r2SCAN meta-GGA gives In4Sn3O12 (No. 1) an average on-site harmonic force constant for indium of 252 N/m, an average on-site harmonic force constant for tin of 379 N/m and an average on-site harmonic force constant for oxygen of 209 N/m.
r2SCAN+rVV10 gives PtO2(O2) (C2/m) an average on-site harmonic force constant for platinum of 691 N/m and an average on-site harmonic force constant for oxygen of 344 N/m.
r2SCAN meta-GGA predicts that SrIn2SnO6 (No. 148) has an average on-site harmonic force constant for strontium of 104 N/m, an average on-site harmonic force constant for indium of 279 N/m, an average on-site harmonic force constant for tin of 406 N/m and an average on-site harmonic force constant for oxygen of 183 N/m.
r2SCAN+U gives CuCo2(AsO4)2 (No. 2) an average on-site harmonic force constant for copper of 220 N/m, an average on-site harmonic force constant for cobalt of 175 N/m, an average on-site harmonic force constant for arsenic of 756 N/m and an average on-site harmonic force constant for oxygen of 268 N/m.